DD-RSH-CAM predicts that F at the S position in 3R-MoS₂ (site 3a, first coordination shell 3 × Mo, average site–Mo distance 2.40 Å) (remark: a charge may not be stable; this method missed its lab check) has a charge-state transition level (-/0) referenced to the VBM of 1.22 eV and a charge-state transition level (-/0) under the CBM of 0.10 eV.
HSE predicts that Mn at the Hf position in zircon-type HfSiO₄ (N↑ − N↓ equivalent to 5 μB at q = +2 and 4 μB at q = +1) (remark: the spin is unsure) has a charge-state transition level (+/2+) referenced to the VBM of 0.28 eV and a charge-state transition level (+/2+) under the CBM of 6.96 eV.